Computed values

Crystal & Symmetry & Functional & Mean Bader effective charge Q$_{B}$ of C [e] & Mean Bader effective charge Q$_{B}$ of H [e] & Mean Bader effective charge Q$_{B}$ of O [e] \\
\hline
triclinic C$_{15}$H$_{10}$O$_{2}$ & P$\bar{1}$ & r2SCAN+rVV10 & 0.11 & 0.06 & -1.18 \\